Computed values

monoclinic ZrO₂, Si_{Zr}-C_{O} associate, charge +3, spin 1/2, on the O site with 3 Zr at a mean 2.09 Å, about C1 symmetry, nucleus: Zr with 7 O at 2.05 to 2.46 Å, 3.21 Å from the atom with the most spin by PBEsol on HSE06 geometries (remark: the isotropic part lacks core polarization) => axial hyperfine parameter b of ⁹¹Zr (defined by A∥ = a + 2b) -3.06 MHz
ZrSiO₄ (I4₁/amd), Y_{Zr}-La_{Zr} associate, charge 0, spin 1, about C1 symmetry, nucleus: Zr with 8 O at 2.05 to 2.30 Å, 2.12 Å from the atom with the most spin by DD-PBE0 on HSE06 geometries (remark: the defect's images may have set the spin's place; the isotropic part lacks core polarization) => axial hyperfine parameter b of ⁹¹Zr (defined by A∥ = a + 2b) 0.24 MHz